DFT results

crystal, system, functional, remark, result
one additional F atom incorporated in an amorphous Ru37Ta37N26 matrix, "in one cell, at the most stable site, with nearby atoms Ta 2.11, Ta 2.20, Ta 2.23, N 2.31, Ta 2.69 Å away, without zero-point energy", r2SCAN meta-GGA, not checked against measurements; a learned potential made the glass, "solution energy at the most stable site (per atom, from F2 gas) -2.73 eV"
one additional S atom incorporated in an amorphous W2N matrix, "in one cell, at the most stable site, with nearby atoms W 2.37, W 2.40, W 2.44, W 2.54, W 2.55, N 2.61, N 2.63, W 2.71 Å away, without zero-point energy", PBEsol on rescaled r²SCAN geometries, "not checked against measurements; a most stable site has a host atom moved to another place, and a lower one may have been missed; a learned potential made the glass", "solution energy at the most stable site (per atom, from triplet S2 gas) -1.94 eV"
one additional Cl atom incorporated in an amorphous Ta75Si25 matrix, "single cell, lowest-energy configuration, local environment Ta (2.39, 2.44, 2.51, 2.51, 2.60, 2.80 Å), no ZPE", PBEsol on rescaled r²SCAN geometries, "not checked against measurements; a most stable site has a host atom moved to another place, and a lower one may have been missed; a learned potential made the glass", "solution energy at the most stable site (per atom, from Cl2 gas) 0.84 eV"
an extra F atom in amorphous W4N, "mean over cells, without zero-point energy", r2SCAN meta-GGA, "not checked against measurements; a most stable site has a host atom moved to another place, and a lower one may have been missed; the glass itself settled at a site, which makes this unsure; a cell of the glass isn't fully settled; a learned potential made the glass", "solution energy at the most stable site (per atom, from F2 gas) -2.41 eV"
one additional Br atom incorporated in an amorphous Ti35Si22N43 matrix, "single structural model, most stable position, neighboring titanium atoms at 2.62, 2.72 and 2.74 Å, no zero-point correction", r2SCAN meta-GGA, "not checked against measurements; a site's energy may be too low, if the glass itself settled; a most stable site has a host atom moved to another place, and a lower one may have been missed; a learned potential made the glass", "solution energy at the most stable site (per atom, from Br2 gas) -2.47 eV"
one additional N atom incorporated in an amorphous TaC matrix, "one supercell, lowest-energy site, Ta at 2.08, 2.15, 2.16, 2.26 and 2.39 Å, without ZPE", PBEsol on rescaled r²SCAN geometries, not checked against measurements; a cell of the glass isn't fully settled; a learned potential made the glass, "solution energy at the most stable site (per atom, from N2 gas) -1.66 eV"
one additional C atom incorporated in an amorphous Ta36Si14N50 matrix, "one supercell, lowest-energy site, Ta at 2.03, 2.21, 2.25, 2.39 and 2.58 Å, without ZPE", PBEsol on rescaled r²SCAN geometries, "not checked against measurements; a most stable site has a host atom moved to another place, and a lower one may have been missed; a learned potential made the glass", "solution energy at the most stable site (per atom, from diamond) -0.14 eV"
one additional S atom incorporated in an amorphous Ta4N5 matrix, "average over simulation cells, zero-point energy not included", PBEsol on rescaled r²SCAN geometries, "not checked against measurements; a most stable site has a host atom moved to another place, and a lower one may have been missed; a site's energy may be too low, if the glass itself settled; a learned potential made the glass", "solution energy at the most stable site (per atom, from triplet S2 gas) -2.26 eV"
one additional S atom incorporated in an amorphous WN matrix, "most favorable site in a single supercell, 2.33, 2.39, 2.46 and 2.68 Å from nearby W atoms, zero-point energy not included", r2SCAN meta-GGA, "not checked against measurements; the glass itself settled at a site, which makes this unsure; a most stable site has a host atom moved to another place, and a lower one may have been missed; a learned potential made the glass", "solution energy at the most stable site (per atom, from triplet S2 gas) -0.93 eV"
one additional F atom incorporated in an amorphous Ta75Si25 matrix, "most favorable site in a single supercell, 2.09, 2.17, 2.21 and 2.22 Å from nearby Ta atoms, zero-point energy not included", PBEsol on rescaled r²SCAN geometries, not checked against measurements; a learned potential made the glass, "solution energy at the most stable site (per atom, from F2 gas) -2.08 eV"
one additional S atom incorporated in an amorphous Ti37Al27C36 matrix, "in one cell, at the most stable site, with nearby atoms Al 2.29, Ti 2.32, Ti 2.42, Ti 2.48, Ti 2.52, Ti 2.84 Å away, without zero-point energy", PBEsol on rescaled r²SCAN geometries, "not checked against measurements; the glass itself settled at a site, which makes this unsure; a most stable site has a host atom moved to another place, and a lower one may have been missed; a learned potential made the glass", "solution energy at the most stable site (per atom, from triplet S2 gas) -2.14 eV"
one additional N atom incorporated in an amorphous Ta4N matrix, "average over simulation cells, zero-point energy not included", r2SCAN meta-GGA, not checked against measurements; a learned potential made the glass, "solution energy at the most stable site (per atom, from N2 gas) -2.84 eV"
one additional H atom incorporated in an amorphous Ta50C25N25 matrix, "single structural model, most stable position, neighboring tantalum atoms at 1.90, 2.05 and 2.15 Å, no zero-point correction", RPBE on rescaled r²SCAN geometries, not checked against measurements; a cell of the glass isn't fully settled; a learned potential made the glass, "solution energy at the most stable site (per atom, from H2 gas) -0.36 eV"
one additional O atom incorporated in an amorphous NbN matrix, "one supercell, lowest-energy site, Nb at 2.09, 2.17, 2.19, 2.26 and 2.35 Å, without ZPE", r2SCAN meta-GGA, not checked against measurements; a cell of the glass isn't fully settled; a learned potential made the glass, "solution energy at the most stable site (per atom, from triplet O2 gas) -4.32 eV"
one additional O atom incorporated in an amorphous WN matrix, "most favorable site in a single supercell, 2.05, 2.05, 2.15 and 2.21 Å from nearby W atoms, zero-point energy not included", r2SCAN meta-GGA, not checked against measurements; a learned potential made the glass, "solution energy at the most stable site (per atom, from triplet O2 gas) -2.67 eV"
an extra N atom in amorphous Ti35Al15N50, "in one cell, at the most stable site, with nearby atoms Al 1.88, Ti 2.05, Ti 2.08, Ti 2.09, Ti 2.09 Å away, without zero-point energy", PBEsol on rescaled r²SCAN geometries, not checked against measurements; a learned potential made the glass, "solution energy at the most stable site (per atom, from N2 gas) -1.77 eV"